ordered ZnS0.5Te0.5 (R3m) by revM06 => theoretical lowest direct band-gap energy E_dir 2.714 eV
ordered Sn0.5Si2.5N4 (I-4) by vdW-DF3-opt2 => harmonic average of the effective mass of holes over crystal directions 1.343 m0
CaCdCu4O6 (Pmm2) by DFT (r2SCAN) => maximum distance from O to its first-shell neighbors 2.020 Å
GeSb2Se2Te2 (R-3m) by LAK (remark: doubtful: the average over energy may be far from the value at the Fermi level itself, and can even change the other way) => density of states within about 0.2 eV of the Fermi energy 0.461 states/eV per atom
BaAlCuS3 (Cmcm) by DFT (r2SCAN) => photon energy at which the absorption coefficient reaches 10 μm⁻¹ 2.680 eV, power reflection coefficient at 589 nm 23.74 %, index of refraction n for 589 nm light 2.897, extinction coefficient at 589 nm 0.102, index of refraction n for 193 nm light 2.586, extinction coefficient at 193 nm 1.703
Ta3Cr2 (I4/mmm) by PBEsol+DMFT => largest long-lived d-shell local moment in the paramagnetic state 0.314 μ_B, highest instantaneous on-site magnetic moment of the d electrons 1.891 μ_B, quasiparticle mass enhancement 1.210
CoMoWTi (Imm2), [010] axis strained by +1%, remaining dimensions unchanged by DFT-PBEsol => density of states within about 0.2 eV of the Fermi energy 1.018 states/eV per atom, average Fermi velocity 3.175 10⁵ m/s, near-EF spin polarization 6.81 %, highest spin moment of any atom 0.947 μ_B, E(ε) − E(0) 1.412 meV per atom, uniaxial stress (+ tensile, − compressive) 3.415 GPa
TiAg2K2Se4 (C222) by SevenNet-l3i5+D3(BJ) (machine-learned potential) => lowest Γ-point phonon frequency excluding acoustic modes (imaginary reported as negative) 16.44 cm⁻¹
PbCs2Te2 (Ibam) by B1WC => theoretical band-gap energy 2.3 eV
NiPt5 (P4/mmm), (110)-layered antiferromagnetic order by DFT (LDA) (remark: doubtful) => total magnetic moment per atom 0.0 μB per atom
NbTa4CrGe6 (P2/m) by MS1 => density of states within about 0.4 eV of the Fermi energy 0.575 states/eV per atom, near-EF spin polarization 3.42 %, highest spin moment of any atom 3.059 μ_B
ordered In0.6Al0.4P (R3m) by optB88-vdW => harmonic average of the effective mass of holes over crystal directions 0.251 m0
In2NaBr3 (Immm) by hybrid DFT (HSE06) => theoretical lowest direct band-gap energy E_dir 2.534 eV
ULu6O12 (R-3) by HISS (remark: doubtful) => harmonic average of the effective mass of holes over crystal directions 2.154 m0
InTi2N (R3m) by MACE-MPA-0 (machine-learned potential) => volume per atom 15 Å³ per atom
Nb5Te2 (I4/mmm), +2% biaxial strain in the (001) plane by r²SCAN+D3(BJ) => εzz (z normal to the (001) plane) -1.291 %
SbPTe (P4/nmm) by r²SCAN+D3(BJ) => theoretical band-gap energy 0.0 eV
RuAl2 (Fm-3m) by hybrid DFT (HSE06) => heat of formation -0.4 eV per atom
Al2MnGe (Cmcm), +3% (010) biaxial strain, out-of-plane dimension fixed by DFT-PBEsol => density of states within about 0.2 eV of the Fermi energy 0.506 states/eV per atom, near-EF spin polarization -46.32 %, highest spin moment of any atom 0.450 μ_B, mean biaxial stress (tension positive) 7.692 GPa
Ni6AlZr (P4/mmm) by r²SCAN+rVV10 => density of states within about 0.2 eV of the Fermi energy 0.783 states/eV per atom
Pd4La2P3 (I-4m2) by DFT-PBEsol => volume per atom 18 Å³ per atom
SnCo2Ni5 (I4/mmm), pressurized to 10 GPa by DFT (r2SCAN) => density of states within about 0.2 eV of the Fermi energy 0.750 states/eV per atom, near-EF spin polarization -53.86 %, highest spin moment of any atom 1.989 μ_B
Hf5Sb (Cmmm), at 0.5 GPa by SCAN+rVV10 => density of states within about 0.2 eV of the Fermi energy 0.960 states/eV per atom
In3Co2 (P-3m1) by DFT-PBEsol => density of states within about 0.2 eV of the Fermi energy 0.940 states/eV per atom, near-EF spin polarization -22.57 %, highest spin moment of any atom 0.332 μ_B
Al2PtIrMg4 (P-6m2), under biaxial strain of +1% in the (0001) plane by SCAN+rVV10 (remark: doubtful) => E(ε) − E(0) 2.790 meV per atom
CoAsO4 (Pnc2) by rev-vdW-DF2 (remark: doubtful: two programs disagree under rev-vdW-DF2; without LO-TO splitting) => highest Γ-point phonon frequency 707 cm⁻¹
ZrMnLi2Se4 (P2/m), FM ordering by DFT-PBEsol => volume per atom 20 Å³ per atom
Pt6Eu2Si (C2/m) by hybrid DFT (HSE06) (remark: doubtful: it includes the strain energy of another functional's geometry) => heat of formation -0.9 eV per atom
C4H6N6O3 (C2/c), under biaxial strain of -2.4% in the (001) plane by DFT (r2SCAN) => theoretical band-gap energy 2.2 eV
Hg3SnSTe3 (P3m1), keeping the SnCd3STe3 lattice by DFT-PBEsol => avg. NN distance rNN 2.760 Å, mean bond length between the Hg site and its 4 nearest neighbours 2.820 Å
rhombohedral AlBiO3 (R3c), [11-20] axis strained uniaxially by -2.4% by DFT-PBEsol => theoretical band-gap energy 2.7 eV
PdFeCo6 (Cmmm) by DFT-PBEsol => total magnetic moment per atom 1.6 μB per atom